Formula & Theory & Remark & κ$_{AF}$ at 300 K [W m-1 K-1] & Thermal diffusivity at 300 K [mm²/s] \\
\hline
S-Ge glass (29 at.% Ge, balance S) & r2SCAN+rVV10 & a learned potential made the glass; this method failed its lab check; its conductivities tend to be low & 0.197 & 0.157 \\
tin germanium tungsten aluminum oxide glass (Ge/(Sn+Ge+W+Al) = 0.28, W/(Sn+Ge+W+Al) = 0.17, Al/(Sn+Ge+W+Al) = 0.05) & r2SCAN+rVV10 & a learned potential made the glass; this method failed its lab check; its conductivities tend to be low & 0.623 & 0.279 \\
hafnium tantalum zirconium lead oxide glass (Ta/(Hf+Ta+Zr+Pb) = 0.17, Zr/(Hf+Ta+Zr+Pb) = 0.17, Pb/(Hf+Ta+Zr+Pb) = 0.05) & r2SCAN+rVV10 & a learned potential made the glass; this method failed its lab check; its conductivities tend to be low & 0.774 & 0.317 \\
S-Sb-Te glass (21 at.% Sb and 14 at.% Te, balance S) & r2SCAN+rVV10 & a learned potential made the glass; this method failed its lab check; its conductivities tend to be low & 0.171 & 0.125 \\